Simulation summary

crystal; space group; case; theory; remark; result
AlCuSnTe₄; I4̄, #82; -; MACE-MPA-0 (machine-learned potential); -; "G_Hill 14.79 GPa; E_VRH 37.76 GPa; C11 38.20 GPa; C12 21.22 GPa; C13 23.16 GPa; C33 43.21 GPa"
BrCl₂Cu₂HgI; P1, #1; +1.6% isotropic strain within the (001) plane; HSE06; without LO-TO splitting; highest Γ-point phonon frequency 215 cm^-1
ZrTiAu; I4mm; on the lattice of ZrTiPd; HSE06; -; "DOS within ~0.2 eV of EF 0.337 states/eV per atom; average vF 4.997 10⁵ m/s"
AgAsCl₆Cs; C2, #5; +0.5% [001] uniaxial strain; WC; doubtful: the average over energy may be far from the value at the Fermi level itself, and can even change the other way; DOS within ~0.2 eV of EF 0.579 states/eV per atom
GaN₂Sc; R3̄m, #166; -; HSE06; -; theoretical band gap Eg 2.66 eV
Ge₅La₄Pt₂Si; Fmm2, #42; -; PBEsol; -; average volume per atom 22.3 A^3/atom
BaGeO; R3̄m, #166; -; vdW-DF2; -; DOS within ~0.2 eV of EF 0.513 states/eV per atom
F₆GeHg; R3̄m, #166; with the lattice vectors of HgHfF₆; PBEsol; without LO-TO splitting; highest Γ-point phonon frequency 577 cm^-1